* low-density a-InGaZnO4 (ρ = 4.75 g/cm³), In atom (bonded to 5 O; 3.89 Å from the defect) at an O vacancy holding two H (charge 0; as two H on metals; the missing O was bonded to 2 In and 1 Ga; nearest metals Ga at 1.7 Å, In at 2.0 Å, In at 2.4 Å, Ga at 3.3 Å and Zn at 3.8 Å): DFT-r2SCAN (remark: such values missed their lab check, which had only other elements; a learned potential made the glass) ¹¹⁵In C_Q 227 MHz, EFG asymmetry parameter η 0.54